Simulation summary

crystal, system, theory, remark, ¹⁷O QCC (C_Q) [MHz]
amorphous InGaZnO4, "O atom (bonded to 1 Ga and 2 Zn; 3.16 Å from the defect) at an O vacancy (charge 0; the missing O was bonded to 1 Ga and 3 Zn; nearest metals Ga at 1.5 Å, Zn at 1.5 Å, Zn at 2.6 Å, Zn at 2.7 Å and Ga at 3.6 Å)", LAK on r2SCAN geometries, such values missed their lab check; a learned potential made the glass, 4.61